Simulation summary

According to PBE+D3, BaAl4 [I4/mmm] (+3% biaxial strain in the (001) plane) has a calculated bandgap of 0.00 eV.
Measurements on Ga0.5In0.5As (alloy, F-43m) find a band gap of 0.72 eV (polycrystal, 300 K, direct, n = 5e16 to 2.5e18 cm-3, photoconductivity). According to PBE+D3(BJ), CuAu-type GaInAs₂ (biaxially strained by -1.5% in the (001) plane) has a calculated bandgap of 0.00 eV.
Measurements on Mg0.5Zn0.5O (alloy) find a band gap of 4.5 eV (film, metastable solid solution). At the GW (G0W0 from LDA) level, ZnMgO₂ [P3m1, #156] (biaxially strained by +3% in the (11-20) plane) shows a calculated bandgap of 3.58 eV.
In experiments on PbS (Fm-3m), the band gap is 0.41 eV (direct). At the PBEsol level, galena (PbS) [Fm-3m] shows a calculated bandgap of 0.20 eV.
At the vdW-DF-C09 level, PbSnSb2 [R3m] (at 1 GPa) shows a calculated bandgap of 0.00 eV.
At the PBE0@PBE level, RbCs₂F₃ [I4/mmm, #139] (biaxially strained by -1.2% in the (110) plane) shows a calculated bandgap of 7.97 eV.
According to GFN1-xTB (tight binding), Si₃CGe₂ [Cm, #8] (+2% equibiaxial strain in (010), other strain components zero) has a calculated bandgap of 0.00 eV.
At the HSE06 level, SnGeSi2O8 [Immm] (on the lattice of TiGeSi2O8) shows a calculated bandgap of 5.15 eV.
According to rev-vdW-DF2, Sn₂SSe [Pmn2₁, #31] has a calculated bandgap of 0.59 eV.
According to WC, ZrTa5C6 [P2/m] (-3% biaxial strain in the (001) plane) has a calculated bandgap of 0.00 eV.
At the PBE level, TaNbSe₂Te₂ [P-6m2, #187] shows a calculated bandgap of 0.00 eV.
According to r2SCAN, WTiZrSi₆ [P2, #3] has a calculated bandgap of 0.00 eV.
According to PBE, Al₄PtTi₃ [Pm, #6] has a calculated bandgap of 0.00 eV.
According to LDA, NbTiPb₂O₆ [Pmm2, #25] has a calculated bandgap of 0.00 eV.
According to GW (G0W0 from PBE), SiTe2 [I-42d] has a calculated bandgap of 1.46 eV.
According to WC, AlIn₂N₂As [P3m1, #156] has a calculated bandgap of 0.00 eV.